First-principles data

Task: estimate the r²SCAN+rVV10 result for cesium sodium selenide (Cs3NaSe) (space group Pm-3m).
Answer: formation energy -0.69 eV per atom

Task: estimate the r²SCAN result for BaPd5Si (space group P4/mmm).
Answer: formation energy -0.46 eV per atom

Task: estimate the HSE06+D3 result for Cd2(OH)SCl (space group R-3m).
Answer: formation energy -0.98 eV per atom

Task: estimate the r²SCAN result for gadolinium titanium tantalum oxide (Gd7TiTa8O32) (space group C2).
Answer: formation energy -3.45 eV per atom

Task: estimate the r²SCAN+rVV10 result for SrAg3Au2 intermetallic (space group P4/nmm).
Answer: formation energy -0.14 eV per atom

Q: What does r²SCAN give for actinium nickel antimonide (AcNi2Sb2) (space group P4mm)?
A: The formation energy is -0.58 eV per atom.

Task: estimate the r²SCAN result for CoNiPt (space group Imm2).
Answer: formation energy -0.10 eV per atom

Task: estimate the HSE result for LiCu3ZnSi2S7 (space group P1).
Answer: formation energy -0.77 eV per atom

Q: What does r²SCAN+rVV10 give for magnesium beryllium nitride (MgBe2N2) (space group P-3m1)?
A: The formation energy is -1.26 eV per atom.

Task: estimate the r²SCAN result for strontium tantalum nitride (Sr4TaN4) (space group P-1).
Answer: formation energy -1.14 eV per atom

Q: What does r²SCAN give for copper titanium vanadium oxide (CuTiVO5) (space group P-1) (spin polarization neglected)?
A: The formation energy is -2.41 eV per atom.

Task: estimate the r²SCAN+rVV10 result for tetradymite (Bi2Te2S) (space group R-3m).
Answer: formation energy -0.34 eV per atom